Computed values

Calculations on Hf8Co (space group I4/mmm) with DFT-PBEsol yield a N(E) within ~0.2 eV of EF of 1.370 states/eV per atom. With DFT (LDA), we obtain for monoclinic Fe₂PdPtTe₈ (space group C2/m, #12) a net magnetic moment μ of 0.11 μ_B/atom. Calculations on rutile HfO2 (space group P42/mnm) with HSEsol yield a calculated VBM–CBM gap of 5.50 eV. As measured, HfO2 (amorphous) has a band gap of 5.7 eV (electron energy loss spectroscopy). Calculations on cubic UNi₄Al (space group F4̄3m, #216) (+2% biaxial strain in the (001) plane) with LDA+SOC yield a N(E) within ~0.2 eV of EF of 1.308 states/eV per atom, an energy relative to the unstrained structure of 7.089 meV atom⁻¹ and a half-trace of the in-plane stress tensor (compression negative) of 4.298 GPa. With DFT (LDA), we obtain for a sheet of TiSe2 (remark: without LO-TO splitting) a highest optical phonon frequency at Γ of 313 cm-1. Calculations on Sn7C2Si5 (space group R3m) with DFT (r2SCAN) yield a N(E) within ~0.4 eV of EF of 0.153 states/eV per atom. With DFT (r2SCAN), we obtain for orthorhombic Cd₃Be₂Se₅ (space group Imm2, #44) a mean atomic volume of 23.6 Å^3/atom. Calculations on hexagonal Hf₇P₃ (space group P6₃mc, #186) with DFT (r2SCAN) yield an E_form of -0.90 eV per atom. Calculations on tetragonal Ba₂SrGaO (space group P4/mmm, #123) with hybrid DFT (HSE06) yield a bulk modulus of 35 GPa. With DFT (r2SCAN), we obtain for a free-standing 2D crystal of Sn₂HfS₆ (on the lattice of Sn2PtS6) a mean nearest-neighbour distance of 2.551 Å, a thickness d from the bottommost to the topmost atom of 2.974 Å and an average of the 6 shortest interatomic distances from the Hf site of 2.551 Å. With DFT-PBEsol, we obtain for cubic NbV₄Rh (space group F4̄3m, #216) (-1.5% uniaxial strain along [001]) a calculated VBM–CBM gap of 0.00 eV. Calculations on rhombohedral LiCa₂AgCl₆ (space group R3, #146) with DFT-PBEsol yield a mean atomic volume of 23.7 Å^3/atom.